Calculated properties

PET-OMAD-S (machine-learned potential) run on GaAl2As2Sb (Cm) finished: Debye temperature ΘD from the average sound velocity = 316.4 K
DFT (PBE) run on Hf5NbC6 (C2/m) finished: Debye temperature ΘD from the average sound velocity = 573.8 K
PET-MAD-S 1.6 (machine-learned potential) run on Cd2InSbS4Br2 (Cm) finished: Debye temperature ΘD from the average sound velocity = 175.7 K
SevenNet-l3i5 (machine-learned potential) run on Lu6AlGaO12 (R-3) finished: Debye temperature ΘD from the average sound velocity = 409.2 K
Stillinger-Weber (force field) run on ordered Cd0.5Hg0.5Te (P-4m2) finished: Debye temperature ΘD from the average sound velocity = 161.3 K
PET-MAD-S 1.6 (machine-learned potential) run on La3ThZn2 (Fmm2) (remark: doubtful: it relaxed to a cell whose proportions differ from the given one's by over 8%) finished: Debye temperature ΘD from the average sound velocity = 127.4 K
SevenNet-0 (machine-learned potential) run on Nb2VSnO8 (Imm2) finished: Debye temperature ΘD from the average sound velocity = 475.9 K
PET-OMat-S (machine-learned potential) run on La2CoNi7Zn2 (P-6m2) finished: Debye temperature ΘD from the average sound velocity = 344.9 K